1. InGaZnO₄ with an amorphous structure, O atom (bonded to 2 In, 1 Ga and 1 Zn; 3.67 Å from the defect) at interstitial H (charge -1; as a hydroxyl; nearest metals Ga at 2.6 Å, Zn at 2.6 Å, Zn at 2.8 Å, In at 2.9 Å and In at 3.1 Å): r²SCAN (remark: not checked against measurements; a learned potential made the glass; metals trap two of the electrons, and in HSE06 such forms are almost never as stable as charge +1; without the cell's charged background, about 0.2 eV higher per unit of positive charge; with the core hole its sign may differ) initial-state O 1s binding-energy shift (relative to its element's mean in the defect-free film) -0.06 eV, initial-state O 1s binding-energy shift (relative to the same atom without the defect) -0.01 eV